Simulation summary

When a cubic BN crystal with 10^18.55 beryllium atoms per cubic centimeter, grown at a temperature of 1700 °C and an anion share of 1 is calculated with HSE06 (33% exact exchange in cubic BN) defect energies in mass action, the log10 of the holes per cm³ is 17.25, the log10 of the compensating charge per cm³ is 12.75 and the supersaturation is -0.0876 eV.
We ran r2SCAN on WS₂ containing 10^18 Nb atoms/cm³, grown at 675 °C and anion richness 0.1 (0 = anion-poor, 1 = anion-rich) and found that its log10 of the holes per cm³ is 17.55 and its supersaturation is -0.749 eV.